DFT results

Calculations on α-KrF2 (I4/mmm) (at 1.5 GPa) with GLLB-SC yield a calculated smallest direct gap of 5.750 eV. With PBEsol+D3(BJ), we obtain for I2Br (C2) a calculated smallest direct gap of 1.499 eV. With DFT-HSE06, we obtain for CdIn2O4 (R3m) (on the lattice of CdGa2O4) a calculated smallest direct gap of 2.558 eV. With EV93, we obtain for RbK2Ag3C6 (C2/m) a calculated smallest direct gap of 3.030 eV. Calculations on C6H18F2N2Pd (C2/m) with rVV10 yield a calculated smallest direct gap of 2.052 eV. Calculations on Al2 Ba1 Ga2 O7 (P63/m) (at 6 GPa) with RS-DDH yield a calculated smallest direct gap of 7.341 eV. Calculations on Cd1 Pb2 Se4 Zn1 (Pm) (at 0.5 GPa) with DFT-HSE06 yield a calculated smallest direct gap of 2.374 eV. With DFT-r2SCAN, we obtain for Li2Ti7Nb6O30 (P3) a calculated smallest direct gap of 2.904 eV.